Calculated properties

Formula	Space group	Case	expt.	Functional	Remark	Result
LiInO$_{2}$	Cmmm	-	-	SevenNet-l3i5 (machine-learned potential)	-	bulk modulus 70 GPa
Ru$_{4}$Ge$_{3}$C	R3	-	-	HSE06@PBE	doubtful: the step to a band edge, which was taken from another method's bands, may not hold here	computed band gap 0.43 eV
RbLaAsCl	R3m	(0001) biaxial strain, ε = +0.5%	-	SevenNet-0 (machine-learned potential)	-	energy relative to the unstrained cell 0.371 meV/atom; mean in-plane stress, positive in tension 0.343 GPa
NaI	Fm$\bar{3}$m	ε_[111] = -1.5%, uniaxial	unstrained NaI (Fm-3m): band gap = 5.9 eV	PBE	-	computed smallest direct gap 3.692 eV